First-principles data

K2SnGeCl6 (P4/mmm), at 6 GPa / PBEsol / cell length a 5.061 Å / c lattice constant 10.10 Å / volumetric mass density 3.096 g cm⁻³ / mean distance to the closest neighbouring atom 2.694 Å / minimum first-shell distance around Cl 2.444 Å / longest Cl–neighbour distance in the first coordination sphere 2.606 Å
PbSi3CGe3 (R3m), at 3 GPa / r2SCAN / cell length a 7.537 Å / c lattice constant 9.468 Å / volumetric mass density 5.577 g cm⁻³ / mean distance to the closest neighbouring atom 2.176 Å / minimum first-shell distance around Si 1.991 Å / longest Si–neighbour distance in the first coordination sphere 1.991 Å
Na7LiB4O10 (P1, No. 1), biaxially strained by -1% in the (001) plane / PBE / cell length a 6.373 Å / lattice constant b 6.458 Å / c lattice constant 6.769 Å / volumetric mass density 2.447 g cm⁻³ / mean distance to the closest neighbouring atom 1.705 Å / minimum first-shell distance around Li 2.005 Å
Tl3NiF6 (Fm-3m, No. 225) / PBE+U / cell length a 8.845 Å
MoW2NbC4 (Pmm2, No. 25), under 5 GPa / r2SCAN / cell length a 2.924 Å / lattice constant b 5.673 Å / c lattice constant 5.092 Å / volumetric mass density 11.89 g cm⁻³ / mean distance to the closest neighbouring atom 2.181 Å
CuInGeS4 (I-4), +1.2% biaxial strain in the (001) plane / PBE / cell length a 5.697 Å / c lattice constant 10.09 Å / volumetric mass density 3.847 g cm⁻³ / mean distance to the closest neighbouring atom 2.309 Å / minimum first-shell distance around In 2.517 Å / longest In–neighbour distance in the first coordination sphere 2.517 Å [experimental value: unstrained CuInGeS4 (tetragonal): density = 4.0777 g/cm³ (calculated from lattice parameters, X-ray)]
Al2PSb (R3m, No. 160) / PBEsol / cell length a 4.106 Å / c lattice constant 20.24 Å / volumetric mass density 3.484 g cm⁻³ / mean distance to the closest neighbouring atom 2.450 Å / minimum first-shell distance around Sb 2.591 Å / longest Sb–neighbour distance in the first coordination sphere 2.657 Å
Cs2CdSnBr5Cl (Amm2, No. 38), under 4 GPa / PBEsol / cell length a 5.465 Å / lattice constant b 10.80 Å / c lattice constant 10.54 Å / volumetric mass density 4.975 g cm⁻³ / mean distance to the closest neighbouring atom 2.850 Å / minimum first-shell distance around Cl 2.510 Å